Pt$_{2}$AgZn$_{2}$ [P4/mbm, #127]; DFT (PBEsol) (remark: without LO-TO splitting); ω$_{max}$(Γ) 256 1/cm
MgYbGa$_{4}$ [P-6m2, #187], strontium-on-ytterbium substitution, substituted fraction x = 1/6; DFT (PBEsol) (remark: doubtful); DOS near E$_{F}$ (about ±0.4 eV) 1.068 states/eV per atom
CoRh$_{2}$S$_{4}$ [Fd-3m, #227]; HSE03; DOS near E$_{F}$ (about ±0.4 eV) 0.535 states/eV per atom
Cr$_{4}$GeC$_{2}$As [P-6m2, #187]; DFT (r2SCAN); calculated energy band gap 0.00 eV
Pt$_{2}$B, (010)-oriented film, t ≈ 8 Å, outermost Pt atoms replaced with Au; hybrid DFT (HSE06); DOS near E$_{F}$ (about ±0.2 eV) 0.276 states/eV per atom
RuRh$_{4}$Al$_{5}$ (110) [P4/mmm, #123], thickness t = 8.4 Å; DFT (LDA); work function Φ 5.05 eV
Ca$_{2}$IrInN [P4/mmm, #123], germanium-on-indium substitution, substituted fraction x = 1/6; DFT (r2SCAN); cell length a 5.103 Å; unit cell dimension c 3.794 Å; mean dopant-site bond length (CN = 8) 3.099 Å; change in average atomic volume -0.736 %
Sr$_{3}$Cu$_{4}$As$_{4}$ [P-3m1, #164], neutral copper vacancy (3-fold site), 33-atom supercell, referenced to the pure elements; DFT (PBEsol); ΔE$_{f}$ 0.65 eV
Sc$_{4}$CoCu$_{3}$ (110) [P4/mmm, #123], thickness t = 11.2 Å; DFT (PBEsol); surface formation energy 1.46 J/m²
Si$_{4}$CGe$_{3}$ [C2, #5]; hybrid DFT (HSE06); calculated maximum bandgap in the neighbourhood of the Fermi energy 0.979 eV; calculated energy gap between occupied and unoccupied states 0.979 eV
Nb2WSi2 [P4/mbm], (100) surface, 9.8 Å film; HISS+SOC; work function Φ 4.48 eV
TiNbCAs [P-3m1, #164], neutral carbon antisite on the titanium site, cell size N$_{atoms}$ = 32; hybrid DFT (HSE06); DOS near E$_{F}$ (about ±0.4 eV) 0.277 states/eV per atom